At the HSE06 level, a neutral Y self-interstitial in triclinic Y3Sb (space group P1) (32-atom host supercell) shows a mean density of states in a window of roughly ±0.4 eV centred on EF of 0.791 states/eV per atom.
At the vdW-DF-cx level, tetragonal In2ScPd3 (space group P4/mmm) shows a mean density of states in a window of roughly ±0.4 eV centred on EF of 0.450 states/eV per atom.
At the rSCAN level, Ti4As3 (space group I-43d) shows a mean density of states in a window of roughly ±0.4 eV centred on EF of 0.770 states/eV per atom.
According to r²SCAN+SOC, Se incorporated on the S sublattice in NiAs-type TiS (12.5% Se doping) has a mean density of states in a window of roughly ±0.4 eV centred on EF of 0.629 states/eV per atom.
According to PBEsol, orthorhombic Pt4In7Fe (space group Immm) (dopants close together) has a mean density of states in a window of roughly ±0.4 eV centred on EF of 0.527 states/eV per atom, a spin polarization near EF of -33.88 %, a net spin magnetization integrated over the cell of 6.016 μB and a maximum spin magnetic moment on a single atom of 3.110 μB.
According to r²SCAN, Mg substituting for Ag in NbAgIn2 (space group P4/mmm) (1 in 8) has a mean density of states in a window of roughly ±0.4 eV centred on EF of 0.353 states/eV per atom.
At the HISS level, Ag incorporated on the Zn sublattice (site 3 of 3) in tetragonal Ca2Zn4Ga3Si (space group P-4m2) (1 of 12 replaced) (remark: doubtful) shows a mean density of states in a window of roughly ±0.4 eV centred on EF of 0.261 states/eV per atom.
At the r²SCAN level, a neutral vacant Pt site in hexagonal LaPt2Al3 (space group P6/mmm) (36-atom host supercell) shows a mean density of states in a window of roughly ±0.4 eV centred on EF of 0.484 states/eV per atom.
At the LDA level, Si incorporated on the Se sublattice (site 1 of 2) in monoclinic TaSe2 (space group Cm) (1 of 24 replaced) shows a mean density of states in a window of roughly ±0.4 eV centred on EF of 0.525 states/eV per atom.
According to r²SCAN, trigonal Pt3Bi4Te2 (space group P31m) has a mean density of states in a window of roughly ±0.4 eV centred on EF of 0.432 states/eV per atom.
According to MS1, Ag incorporated on the Mg sublattice in cubic Mg4LaY (space group F-43m) (1 of 32 replaced) has a mean density of states in a window of roughly ±0.4 eV centred on EF of 0.943 states/eV per atom.
At the r²SCAN level, As incorporated on the Sn sublattice in hexagonal Ti5Sn3 (space group P63/mcm) (1 of 12 replaced) shows a mean density of states in a window of roughly ±0.4 eV centred on EF of 0.820 states/eV per atom.
According to LDA, In substituting for Mo (site 2 of 2) in Mo2Si5C7 (space group R3m) (25% In) has a mean density of states in a window of roughly ±0.4 eV centred on EF of 0.219 states/eV per atom.
According to HSEsol, Ge incorporated on the Si sublattice in rhombohedral Rh4NiSi2 (space group R-3m) (1 of 8 replaced) has a mean density of states in a window of roughly ±0.4 eV centred on EF of 0.509 states/eV per atom.
At the r²SCAN-L level, Cd incorporated on the Au sublattice in triclinic Au2Cu13 (space group P-1) (1 of 4 replaced) shows a mean density of states in a window of roughly ±0.4 eV centred on EF of 0.296 states/eV per atom.
According to rev-vdW-DF2, Ca2Rh4AlSi3 (space group P-4m2) has a mean density of states in a window of roughly ±0.4 eV centred on EF of 0.434 states/eV per atom.
According to r²SCAN, rhombohedral Ga2NAs (space group R3m) (remark: doubtful) has a mean density of states in a window of roughly ±0.4 eV centred on EF of 0.095 states/eV per atom.
According to HSE06, hexagonal MoAl5 (space group P6322) has a mean density of states in a window of roughly ±0.4 eV centred on EF of 0.162 states/eV per atom.
At the TM level, O incorporated on the N sublattice (next to 2 Hf and 4 Nb) in tetragonal HfNb4N5 (space group I4/m) (1 of 20 replaced) shows a mean density of states in a window of roughly ±0.4 eV centred on EF of 0.321 states/eV per atom.
According to PBEsol, a neutral O vacancy (site 4 of 5) in NbTi5O12 (space group C2/m) (36-atom cell) has a mean density of states in a window of roughly ±0.4 eV centred on EF of 0.492 states/eV per atom.
According to rMS-RPBEl, Bi substituting for Ta in L12 TaRh3 (space group Pm-3m) (1 in 8) has a mean density of states in a window of roughly ±0.4 eV centred on EF of 0.556 states/eV per atom.
At the PBEsol level, a neutral vacant N site in orthorhombic Hf3GaN (space group Cmcm) (30-atom host supercell) shows a mean density of states in a window of roughly ±0.4 eV centred on EF of 0.597 states/eV per atom.
According to r²SCAN+rVV10, Ga incorporated on the In sublattice in hexagonal Y6FeIn2 (space group P-62m) (1 of 6 replaced) has a mean density of states in a window of roughly ±0.4 eV centred on EF of 0.809 states/eV per atom, a spin polarization near EF of 26.45 %, a net spin magnetization integrated over the cell of 3.87 μB and a maximum spin magnetic moment on a single atom of 2.653 μB.
According to WC, Mn incorporated on the Bi sublattice (5-fold site) in tetragonal AuSnBi2 (space group P4/nmm) (1 of 16 replaced) has a mean density of states in a window of roughly ±0.4 eV centred on EF of 0.556 states/eV per atom, a spin polarization near EF of -3.00 %, a net spin magnetization integrated over the cell of 3.703 μB and a maximum spin magnetic moment on a single atom of 3.843 μB.